DFT results

A15 AuTi3, Ag-on-Ti substitution, 1 in 24
functional: HSE12s
DOS within ~0.4 eV of EF: 0.667 states/eV per atom

trigonal Ni2RuW2Si4(11-20) [P3m1], 5.9 Å film
functional: r2SCAN+rVV10
E_vac − EF: 4.72 eV

orthorhombic AlYGeO5 [Pbam], Bi-on-Ge substitution, 1 in 4
functional: BLYP
calculated widest DOS gap near the Fermi level EF: 1.789 eV
calculated E_LUMO − E_HOMO: 0.000 eV

tetragonal CuRhMg4(100) [I422], 9.5 Å film
functional: DFT (r2SCAN)
E_surf: 1.37 J/m2

tetragonal WTa2B2(100) [P4/mbm], 12.1 Å film
functional: AM05
DOS within ~0.2 eV of EF: 0.476 states/eV per atom

hexagonal SnPd2Ca [P6_3/mmc]
functional: SevenNet-0 (machine-learned potential)
atomic volume: 21.1 A^3/atom

tetragonal Ga4ZnAu3Sr2 [P-4m2], neutral vacancy on the Sr sublattice, 40-atom cell
functional: hybrid DFT (HSE06)
DOS within ~0.4 eV of EF: 0.400 states/eV per atom

orthorhombic CGeSi3 [Imm2]
functional: DFT (r2SCAN)
enthalpy of formation: 0.16 eV per atom